Calculated properties

Crystal, Symmetry, Case, Functional, Remark, Theoretical band gap [eV], measured
BiSbSe₃, "Cc, No. 9", -, HSEsol, -, 0.58, -
ordered ZnS₀.₇₅Te₀.₂₅, "R3m, No. 160", -, PBE0, -, 1.84, -
Ga8Te5Se3, Pm, Pm order with 53% unlike pairs, PBEsol+D3(BJ), -, 0.57, -
C₄H₆N₂S₂Si, "Pmmn, No. 59", -, HISS, -, 5.35, -
ZrS₃ (zirconium sulfide), "Cmcm, No. 63", +1% [001] uniaxial strain, MN12-SX, -, 2.08, "unstrained ZrS3 (ZrSe3 type, P21/m): optical gap = 2.2 eV (optical absorption)"
SrMoS₃ (strontium molybdenum sulfide), "Pm-3m, No. 221", at 1.5 GPa, HSE06, -, 0.00, -
intermetallic BaRh₃Ni₂, "P6/mmm, No. 191", -, HSE06, -, 0.00, -
Cd₄HgZnTe₆ (cadmium mercury zinc telluride), "P3m1, No. 156", +1% [0001] uniaxial strain, HSE06, -, 1.03, -
CSe, "P2₁3, No. 198", -, rev-vdW-DF2, doubtful: two programs disagree under rev-vdW-DF2, 0.97, -
4H-Ag, -, +1% [11-20] uniaxial strain, r2SCAN, -, 0.00, "unstrained Ag (phase not stated): band gap = 0 eV (a metal, no gap)"
W₃VS₆Se₂, "P3m1, No. 156", at 2 GPa, HSE03, -, 0.00, -
CuAlF₆ (copper aluminum fluoride), "P-3, No. 147", -2.4% (0001) biaxial strain, PBEsol, doubtful, 0.86, -
PbMoSe₃Te, "Pm, No. 6", -, HSE06, -, 0.00, -
intermetallic Cu₂Al₃, "P-3m1, No. 164", +2.4% [1-100] uniaxial strain, HSE12, -, 0.00, -
intermetallic Nb₂Pt, "P4/nmm, No. 129", -, r2SCAN+rVV10, -, 0.00, "Nb2Pt (P42/mnm): band gap = 0 eV (a metal, no gap)"
tetragonal Nb₅Ge₃, -, "+1% biaxial strain in (100), no Poisson relaxation", r2SCAN+D3(BJ)-ATM, -, 0.00, "unstrained Nb5Ge3 (I4/mcm): band gap = 0 eV (a metal, no gap)"
GeSe₂, "I-42d, No. 122", +2.4% (001) biaxial strain, HSE06, -, 2.70, unstrained GeSe2 (amorphous): optical gap = 2.1 eV (298 K)
CsHgN₃O₆, "R3, No. 146", "-4.5% biaxial strain in (0001), no Poisson relaxation", r2SCAN, -, 1.86, -
VTi₃Te₈ (vanadium titanium telluride), "R-3m, No. 166", -, PBEsol+DMFT, -, 0.00, -
W6TeS3, Amm2, -, HSE06, -, 0.00, -
ordered Mg₀.₅Cd₀.₅Se, "C2/m, No. 12", with the lattice vectors of MgPbSe₂, HSE06, -, 0.92, -
intermetallic MoPd₃Rh₅, "Imm2, No. 44", -, HSEsol, -, 0.00, -
Sn₂As₂Te₅, "P-3m1, No. 164", -, HSE06, doubtful, 0.27, -
CdClI, "P-1, No. 2", "Cm configuration, 58% heteroatomic pairs", PBEsol+D3, -, 2.49, -
CaTlInPbCl₆, "R3, No. 146", -, HSE06, -, 4.47, -
BaCaPb4, Pnma, -, vdW-DF-cx, -, 0.00, -
Mg2CuAlSe4, I-4, at 6 GPa, PBEsol, -, 1.85, -
C₃₈H₅₂N₂Se₂, "P-1, No. 2", -, HISS, -, 2.55, -
Y₄N₂STe₂, "C2/m, No. 12", -0.8% [001] uniaxial strain, HSE06, -, 1.55, -
Co₂VSi₂ (cobalt vanadium silicide), "I4/mmm, No. 139", with the lattice vectors of Co₂ZrSi₂, r2SCAN, -, 0.00, -
Hf4CoNi3Ge4, I-42m, -, BLYP, -, 0.00, -
Rb₂CsYF₆ (rubidium cesium yttrium fluoride), "Fm-3m, No. 225", -, BEEF-vdW, -, 5.40, -